| formula | space group | method | formation energy [eV per atom] |
|---|---|---|---|
| Pt5Rh3 | I4/mmm | PET-OMAD-S (machine-learned potential) | -0.02 |